DFT results

Formula, Case, Theory, Remark, net Bader charge of the rhodium atom in the ground state [e], "Final-state partial charge on Rh from Bader analysis, including the charge of the core hole [e]"
uncovered (111) face of rhodium, "surface Rh atom (bonded to 9 Rh, and to 2 C of the adsorbate; 0.2 Å above the adsorbate-free surface's top heavy atom; one of 2 alike) beside intact adsorbed thiophene, at a coverage of 1.01/nm²", r2SCAN on r2SCAN+rVV10 geometries, "at best metastable, as a reacted form is lower", 0.07, -0.05